DFT results

optB88-vdW//rev-vdW-DF2 gives AlF* → Al* + F* on Rh(211) (remark: this method puts whole depositions too far uphill) a surface reaction energy ΔE, each adsorbate in its own cell of 1.25 eV.
r²SCAN+rVV10 predicts that the reaction MoF6 → MoF5* + F* at a full inhibitor layer of acetylacetone (enol) (bound by Hacac → C5H7O2* + ½ H2; 2.7 per nm²), less one molecule per cell, on clean W(110) (1.48 nm² cell) (remark: not checked against measurements) has a reaction energy with the products still adsorbed, referenced to the separated reactants of -4.95 eV.
RPBE//rev-vdW-DF2 predicts that the reaction C2H6* → C2H5* + H* on Al-terminated Al3Ti(110) (remark: not checked against measurements) has a surface reaction energy ΔE, each adsorbate in its own cell of 0.79 eV.
RPBE//rev-vdW-DF2 gives CH3C(O)CHCHCHC* → CH3C(O)CHCCHC* + H* on Ru(0001) (remark: not checked against measurements) a surface reaction energy ΔE, each adsorbate in its own cell of -0.27 eV.
rev-vdW-DF2 gives the reaction HCl* → Cl* + H* on Ir(111) precovered with 5.8 O per nm² (1.03 nm² cell) (remark: not checked against measurements; an adsorbed state may be short-lived) a surface reaction energy ΔE, each adsorbate in its own cell of -0.67 eV.
RPBE//rev-vdW-DF2 gives C2* → 2 C* on the Si-terminated NbSi2(10-12) surface (remark: not checked against measurements) a surface reaction energy ΔE, each adsorbate in its own cell of 0.44 eV.
RPBE//rev-vdW-DF2 gives the reaction AlH(N(CH3)2)* → Al(N(CH3)2)* + H* on Al-terminated θ-CuAl2(001) (remark: this method puts whole depositions too far uphill) a surface reaction energy ΔE, each adsorbate in its own cell of 0.40 eV.
r²SCAN+rVV10 predicts that the reaction Si-OH + NH3 → Si-NH2 + H2O of one molecule with one Si-OH bond in SiO2 glass with six Si atoms per OH group (represented by Si36O75H6) (at one 1.61 Å bond picked for a low transition state, with the attacked Si bonded to 4 O, and the leaving O to 1 H and 1 Si at an angle of 131° to the bond) (remark: this method missed its lab check on reaction energies; the glass is a bond-switching model) has a reaction energy (relative to the gas-phase molecule and pristine glass, by-product in the gas phase, negative if exothermic) of 0.65 eV.
optB88-vdW//r²SCAN+rVV10 gives the reaction O-H* + Hf(NMe2)4 → O-Hf(NMe2)3* + HNMe2 (Hf(NMe2)4 = tetrakis(dimethylamido)hafnium) at a full inhibitor layer of benzenethiol (bound by PhSH + OH* → C6H5S* + H2O; 4.2 per nm²) on amorphous HfO2 with 6.7 OH/nm² (1.19 nm² cell) (remark: not checked against measurements; a surface atom is drawn up, over an unknown barrier; one patch of a glass that a learned potential made) a reaction energy with the products still adsorbed, referenced to the separated reactants of 1.15 eV.
rev-vdW-DF2 gives scission of surface-bound SiI2(CH3)2 into surface-bound SiI2CH3 and CH3 on Mo(110) (remark: not checked against measurements) a surface reaction energy ΔE, each adsorbate in its own cell of -0.40 eV.
HSE06-D3(BJ)//r²SCAN+rVV10 gives the reaction [C6H6N]* + GaMe3 → Me* + [C6H6N]GaMe2 (GaMe3 = trimethylgallium) at a full inhibitor layer of aniline (bound by aniline + OH* → C6H6N* + H2O; 4.5 per nm²) on amorphous Al2O3 with 7.2 OH/nm² (1.11 nm² cell) (remark: not checked against measurements; one patch of a glass that a learned potential made; the slab has a lower form) a ΔEr for non-interacting reactants going to non-interacting products of 2.17 eV.
r²SCAN on r²SCAN+rVV10 geometries predicts that the reaction P-O + H2 → P-H + H-O of one molecule with one P-O bond in Si32P4O74 supercell representing PSG with Si/P = 8 (at one 1.58 Å bond picked for a low transition state, with the attacked P bonded to 4 O, and the leaving O to 1 P and 1 Si at an angle of 143° to the bond) (remark: the same calculation in r2SCAN+rVV10 missed its lab check on reaction energies; the glass is a bond-switching model) has a ΔEr with respect to the isolated gas molecule and the empty glass host (exothermic if < 0) of 0.08 eV.
r²SCAN+rVV10 gives the reaction Si (adatom) + Sb (top layer) → Si (top layer) + Sb (adatom) (an adatom's exchange into the top layer) on clean Si(001)-2×1, with its top layer of Sb (2.36 nm² cell) (remark: not checked against measurements) a reaction energy (ΔE_rxn) of -0.34 eV and a ΔEr to the product at the lowest-energy site found of -0.54 eV.
rev-vdW-DF2 predicts that the reaction SiH3N(CH3)2* → SiH2N(CH3)2* + H* on Si-terminated ZrSi2(021) (axes c < a < b) (remark: not checked against measurements) has a surface reaction energy ΔE, each adsorbate in its own cell of -0.75 eV.
optB88-vdW//r²SCAN+rVV10 gives the reaction O-H* + Ru(tmm)(CO)3 → O-Ru(CO)3(tmm·H)* (Ru(tmm)(CO)3 = tricarbonyl(trimethylenemethane)ruthenium) on dried a-SiO2 substrate with strained Si exposed at the surface and free OH at 1.4 groups/nm² (1.45 nm² cell) (remark: not checked against measurements; one patch of a glass that a learned potential made; the slab has a lower form) a reaction energy with the products still adsorbed, referenced to the separated reactants of -1.06 eV.
optB88-vdW//rev-vdW-DF2 gives the reaction CH3Cl* → CH3* + Cl* on Si-terminated Mo3Si(110) (remark: not checked against measurements) a surface reaction energy ΔE, each adsorbate in its own cell of -1.24 eV.
RPBE//rev-vdW-DF2 predicts that NH* → H* + N* on Cu(111) (remark: not checked against measurements) has a surface reaction energy ΔE, each adsorbate in its own cell of 1.27 eV.
RPBE//rev-vdW-DF2 predicts that splitting of chemisorbed CHOH into adsorbed HCO and a hydrogen adatom on Si-terminated CoSi2(111) (remark: not checked against measurements) has a surface reaction energy ΔE, each adsorbate in its own cell of -0.43 eV.
r²SCAN+rVV10//rev-vdW-DF2 predicts that the surface reaction SiCl2CH2CHCH2_ads → SiClCH2CHCH2_ads + Cl_ads on CoSi(100), Co/Si termination (remark: not checked against measurements; the slab's lower magnetic state isn't used) has a surface reaction energy ΔE, each adsorbate in its own cell of -0.13 eV.
PBE0-D3(BJ) on r²SCAN+rVV10 geometries predicts that the reaction Si-O + H2O → Si-OH + H-O of one molecule with one Si-O bond in amorphous HfSiO4 network (at one 1.62 Å bond picked as typical, with the attacked Si bonded to 4 O, and the leaving O to 2 Si at an angle of 133° to the bond) (remark: the same calculation in r2SCAN+rVV10 missed its lab check on reaction energies; a learned potential made the glass; other bonds change too; the search is unsure in glasses with a metal) has a ΔEr with respect to the isolated gas molecule and the empty glass host (exothermic if < 0) of 0.35 eV.
PBE0-D3(BJ) on r²SCAN+rVV10 geometries gives the reaction Zn-O + H2O → Zn-OH + H-O of one molecule with one Zn-O bond in amorphous Zn2SiO4 network (at one 2.07 Å bond picked as typical, with the attacked Zn bonded to 5 O, and the leaving O to 1 Si and 3 Zn at angles of 96°, 117° and 121° to the bond) (remark: the same calculation in r2SCAN+rVV10 missed its lab check on reaction energies; a learned potential made the glass; other bonds change too; the search is unsure in glasses with a metal) a ΔEr with respect to the isolated gas molecule and the empty glass host (exothermic if < 0) of 0.25 eV.
RPBE//r²SCAN+rVV10 gives the etch step (*N)2(*NH)Si(SH) + HF(g) → (*N)2SiF(SH) + *NH2 (HF breaking the Si-N back bond (to *NH)) on β-Si3N4(0001) slab capped with 6.0 NH2/nm² and 6.0 NH/nm² (1.50 nm² cell) (remark: not checked against measurements; other bonds change too) a reaction energy E_rxn of product formation at the best site located, referenced to infinitely separated reactants of 1.69 eV.
RPBE//rev-vdW-DF2 predicts that the surface reaction CH2NH2(a) → CH2(a) + NH2(a) over Al-terminated TiAl(110) (γ phase) (remark: not checked against measurements) has a surface reaction energy ΔE, each adsorbate in its own cell of -0.81 eV.
r²SCAN+rVV10//rev-vdW-DF2 predicts that CH2CN* → CHCN* + H* on Co(0001) (remark: not checked against measurements) has a surface reaction energy ΔE, each adsorbate in its own cell of 0.02 eV.